Computed values

formula, system, method, remark, result
vitreous GeS₂, "reaction S-S + NH3 → S-NH2 + H-S of one molecule with one S-S bond, at one 2.05 Å bond picked for a low transition state and for a low product, with the attacked S bonded to 1 S and 1 Ge, and the leaving S to 1 S and 1 Ge at an angle of 104° to the bond", transition-state theory on r2SCAN+rVV10, "not checked against measurements; a learned potential made the glass; other bonds change too; includes the molecule's move from another atom, where it may react more easily; no tunnelling or back reaction", log10(A/s⁻¹) at 25 °C (ZPE term included in A) 14.1; base-10 logarithm of the unimolecular rate constant in s⁻¹ for reaction of the pre-reactive complex at 400 °C -1.9; log10(A/s⁻¹) at 400 °C (ZPE term included in A) 13.1; base-10 logarithm of the unimolecular rate constant in s⁻¹ for reaction of the pre-reactive complex at 900 °C 4.2; log10(A/s⁻¹) at 900 °C (ZPE term included in A) 12.8
vitreous Si₂N₂O, "reaction Si-N + H2S → Si-SH + H-N of one molecule with one Si-N bond, cleavage of one 1.72 Å bond selected for a low-lying TS, attacked Si coordinated to 1 O and 3 N, departing N to 3 Si at 87° and 122° relative to the cleaved bond", transition-state theory on r2SCAN+rVV10, "not checked against measurements; a learned potential made the glass; rough, as the saddle's unstable mode wasn't resolved; the attacked bond doesn't fully break; no tunnelling or back reaction", log10(A/s⁻¹) at 900 °C (ZPE term included in A) 12.4